With DFT (PBEsol), we obtain for Pb5Se4Te (Immm, No. 71) (remark: without LO-TO splitting) an ω_max(Γ) of 141 cm⁻¹. With PET-MAD-S 1.6 (machine-learned potential), we obtain for SrLa4Ag5 (P4/mmm, No. 123) (remark: without LO-TO splitting) an ω_max(Γ) of 114 cm⁻¹. With PET-OMAD-S (machine-learned potential), we obtain for ScZrPtPd (F-43m, No. 216) (remark: without LO-TO splitting) an ω_max(Γ) of 222 cm⁻¹. Calculations on Sr5SnSe6 (C2/m) with DFT (PBEsol) (remark: without LO-TO splitting) yield an ω_max(Γ) of 162 cm⁻¹. Calculations on TaW2Mo (F-43m, No. 216) with PET-OMat-S (machine-learned potential) (remark: without LO-TO splitting) yield an ω_max(Γ) of 221 cm⁻¹. Calculations on Cu2CdGeSSe3 (Cm, No. 8) with PET-OMat-S (machine-learned potential) (remark: without LO-TO splitting) yield an ω_max(Γ) of 315 cm⁻¹. Calculations on TaWMo2C4 (P3m1, No. 156) with PET-OMat-S (machine-learned potential) (remark: without LO-TO splitting) yield an ω_max(Γ) of 723 cm⁻¹. With DFT (PBEsol), we obtain for Ti2V2Ir (I4/mmm, No. 139) (remark: without LO-TO splitting) an ω_max(Γ) of 332 cm⁻¹. Calculations on Rb2AgCl7 (C2/m, No. 12) with PET-MAD-S 1.6 (machine-learned potential) (remark: without LO-TO splitting) yield an ω_max(Γ) of 365 cm⁻¹. Calculations on GaAl2AsSb2 (I-4m2) with PET-OMAD-S+D3(BJ) (machine-learned potential) (remark: without LO-TO splitting) yield an ω_max(Γ) of 353 cm⁻¹. With DFT (PBEsol), we obtain for Sr5Si4 (C2/m) (remark: without LO-TO splitting) an ω_max(Γ) of 348 cm⁻¹. Calculations on ScPdIn2 (C2/m, No. 12) with PET-MAD-S 1.6 (machine-learned potential) (remark: without LO-TO splitting) yield an ω_max(Γ) of 193 cm⁻¹.